Formula & System & Theory & Result \\
\hline
gaseous MoOS2⁻ & doublet, anion of: oxodisulfidomolybdenum & ωB97X-D3(BJ) & zero-point vibrational energy (ZPVE) 0.158 eV \\
gaseous CHI⁻ & doublet, anion of: iodomethylene & ωB97X-D3(BJ) & zero-point vibrational energy (ZPVE) 0.264 eV \\
gaseous Cl2⁺ & doublet, cation of: chlorine & ωB97X-D3(BJ) & zero-point vibrational energy (ZPVE) 0.043 eV; harmonic vibrational wavenumber 698 cm⁻¹ \\
gaseous RhMeF2 & name: difluoro(methyl)rhodium & ωB97X-D3(BJ) & zero-point vibrational energy (ZPVE) 1.096 eV; lowest harmonic vibrational frequency 113 cm⁻¹; highest vibrational frequency in the harmonic approximation 3219 cm⁻¹ \\